Simulation summary

According to r²SCAN, LiErP4O12 (C2/c) has a shear elastic modulus of 39.0 GPa, an elastic modulus of 96.6 GPa, a Poisson coefficient of 0.24, a D_calc of 3.73 g/cm3, a hydrostatic bulk modulus of 60.2 GPa and a universal elastic anisotropy (A_U) of 0.67.
According to r²SCAN, Mg2RuIn (Imm2) has a B_0 of 88 GPa.